Computed values

crystal; symmetry; system; theory; remark; result
Sn6Au3NiPd2; C2/m, no. 12; (110) face, 12.1 Å thin film; r²SCAN; -; density of states within about 0.2 eV of the Fermi level 0.491 states/eV per atom
WTa3HfC5; I4mm, no. 107; (110) face, 8.9 Å thin film; r²SCAN; -; density of states within about 0.2 eV of the Fermi level 0.308 states/eV per atom
BaAu3Ge; -; (100) film, about 12 Å thick (on the ordered crystal's own axes), with Zn for the outermost Au; r²SCAN; -; density of states within about 0.2 eV of the Fermi level 0.377 states/eV per atom
PtFe2Ta; I-4m2, no. 119; (100) face, 5.6 Å thin film; HSEsol; -; "density of states within about 0.2 eV of the Fermi level 0.570 states/eV per atom; spin polarisation near the Fermi level -25.70 %; largest spin moment on one atom 3.283 μB"
Ga3In2NiY3; P-62m, no. 189; (10-10) face, 12.3 Å thin film; r2SCAN+rVV10; -; density of states within about 0.2 eV of the Fermi level 0.517 states/eV per atom
NiAgF2; R-3m; -; AM05; doubtful; "density of states within about 0.2 eV of the Fermi level 0.483 states/eV per atom; spin polarisation near the Fermi level -85.01 %"
NiNbAs; Pnma, no. 62; (100) face, 12.5 Å thin film; HSE; -; density of states within about 0.2 eV of the Fermi level 0.460 states/eV per atom
TiHfSi; P-62m, no. 189; (10-10) face, 6.0 Å thin film; rev-vdW-DF2; -; density of states within about 0.2 eV of the Fermi level 1.429 states/eV per atom
Cu2Ca2Si; C2/c, no. 15; (010) face, 11.0 Å thin film; vdW-DF2; -; density of states within about 0.2 eV of the Fermi level 0.473 states/eV per atom
Al5V; P6322, no. 182; (10-10) face, 4.2 Å thin film; r²SCAN; -; "density of states within about 0.2 eV of the Fermi level 0.491 states/eV per atom; largest spin moment on one atom 2.449 μB"
Al2MoTi; Imm2, no. 44; (010) face, 12.6 Å thin film; mBEEF; -; density of states within about 0.2 eV of the Fermi level 0.665 states/eV per atom
Al4Ti2Y; I4/mmm, no. 139; (100) face, 10.3 Å thin film; HSE; -; density of states within about 0.2 eV of the Fermi level 0.699 states/eV per atom
NiIr3; P-6m2, no. 187; (11-20) face, 8.1 Å thin film; GGA-PBEsol; -; density of states within about 0.2 eV of the Fermi level 1.369 states/eV per atom
Hf5RuRh4; P4/mmm; (110) surface, 7.0 Å film; GGA-PBEsol; -; density of states within about 0.2 eV of the Fermi level 0.577 states/eV per atom
Zn2Cu3Mg; -; (10-10) slab, thickness of about 11 Å, with substitution of the outermost Cu by Ag; SG4; doubtful; density of states within about 0.2 eV of the Fermi level 0.386 states/eV per atom
ZnRhIrSi; F-43m, no. 216; (110) face, 8.4 Å thin film; r2SCAN+D3(BJ)+SOC; -; density of states within about 0.2 eV of the Fermi level 0.408 states/eV per atom
Ga2Pd3Mg3; Cmcm, no. 63; (001) face, 13.1 Å thin film; HSE; -; density of states within about 0.2 eV of the Fermi level 0.285 states/eV per atom
Ti5Co6Zn; Immm; (001) surface, 18.6 Å film; r²SCAN; doubtful; "density of states within about 0.2 eV of the Fermi level 0.526 states/eV per atom; spin polarisation near the Fermi level 32.78 %; largest spin moment on one atom 1.245 μB"
CaPtAl; -; (100) film, about 7 Å thick, with Sn for the outermost Al; LDA; -; density of states within about 0.2 eV of the Fermi level 0.476 states/eV per atom
Cr5Mo4; I4/mmm, no. 139; (110) face, 18.9 Å thin film; MS1; -; density of states within about 0.2 eV of the Fermi level 0.764 states/eV per atom
TiScSi; -; (001) slab, thickness: approx. 7 Å, indexing: ordered cell, substitution: Zr for outermost Sc; r²SCAN; doubtful; density of states within about 0.2 eV of the Fermi level 1.094 states/eV per atom
PdCo4; P-3m1, no. 164; -; LDA; -; "density of states within about 0.2 eV of the Fermi level 0.888 states/eV per atom; spin polarisation near the Fermi level -58.30 %; largest spin moment on one atom 1.694 μB"
Ni3AuBi8; R-3; (0001) surface, 3.7 Å film; GGA-PBEsol; doubtful; density of states within about 0.2 eV of the Fermi level 0.515 states/eV per atom
ordered GaP0.5Sb0.5; -; (010) slab, thickness ≈ 7 Å, indexed as {11-20} in the underlying hexagonal cell; r²SCAN; doubtful; density of states within about 0.2 eV of the Fermi level 0.373 states/eV per atom
CuAuYMg; -; (110) slab, thickness of about 7 Å, with substitution of the outermost Au by Ag; GGA-PBEsol; doubtful; density of states within about 0.2 eV of the Fermi level 0.551 states/eV per atom
InHf2C; R3m, no. 160; (11-20) face, 9.8 Å thin film; HSE12s; -; density of states within about 0.2 eV of the Fermi level 0.579 states/eV per atom
Ti5Te; Cmmm, no. 65; -; LDA; -; density of states within about 0.2 eV of the Fermi level 1.358 states/eV per atom
tetragonal AgCs2F4; -; (100) face, 11.1 Å thin film; r²SCAN; -; density of states within about 0.2 eV of the Fermi level 0.400 states/eV per atom
AlZnCuPd; F-43m, no. 216; (110) face, 8.4 Å thin film; r²SCAN; -; density of states within about 0.2 eV of the Fermi level 0.327 states/eV per atom
ZrNbCAs; P-3m1; (11-20) surface, 5.0 Å film; HSE12s; -; density of states within about 0.2 eV of the Fermi level 0.452 states/eV per atom
InTeS; Cmcm, no. 63; -; mBEEF; -; density of states within about 0.2 eV of the Fermi level 0.133 states/eV per atom
PtCo2; -; (110) slab, ~7 Å slab cut parallel to {100} of the cubic parent structure, with Ni occupying the outermost Co sites; r²SCAN; -; "density of states within about 0.2 eV of the Fermi level 1.120 states/eV per atom; spin polarisation near the Fermi level -62.33 %; largest spin moment on one atom 2.101 μB"